Simulation summary

formula & symmetry & method & remark & energy relative to the composition-weighted average of Cs$_{2}$CdTiO$_{4}$ and Tl$_{2}$CdTiO$_{4}$ in their I$\bar{4}$ forms [meV atom⁻¹] \\
\hline
CsTlCdTiO$_{4}$ & I$\bar{4}$, tetragonal & HSE & doubtful: the cell and its end members may not have kept one structure & -0.539 \\